pristine NiSi(010) in the Pnma setting with b as the smallest lattice parameter, Ta atom (bonded to 5 F, and to Ni of the surface) of intact adsorbed TaF5, at a coverage of 0.89/nm² | r²SCAN+rVV10 (remark: the thin slab distorts; the surface is metastable, as it has a lower form; partly dissociated, with a bond stretched by over 18%; at best metastable, as a reacted form is lower) | smallest bonded Ta–F distance: 1.84 Å | longest Ta–F bond length: 2.25 Å | adsorbate–surface Ta–Ni bond length: 2.53 Å | height h above the top non-H atom of the adsorbate-free slab: 2.3 Å